DFT-PBEsol predicts that the band of the Si-O stretch of O bonded to Ru and Si (the lower in wavenumber of 2 such; one mode per cell) at the reacting site after the step O-H* + O-Ru(EtCp)* → (O)2Ru* + EtCpH (earlier: Ru(EtCp)(dmpd) binds at O-H and loses dmpd as Hdmpd; dmpd = 2,4-dimethylpentadienyl) on amorphous SiO2 with 4.1 OH/nm² (1.5 nm² per periodic cell) (remark: one small patch, and a learned potential made the glass; the product may have lower forms) has a mean bond distance of the stretching bonds of 1.622 Å.
DFT-PBEsol predicts that the band of the Si-N stretch of NH2 bonded to Si (2 modes per cell) at the reacting site before the step N-H* + SiH3(NiPr2) → N-SiH3* + HNiPr2 on β-Si3N4(0001) (NH2: 6.0 nm⁻², NH: 6.0 nm⁻²) (1.5 nm² per periodic cell) has a mean bond distance of the stretching bonds of 1.732 Å.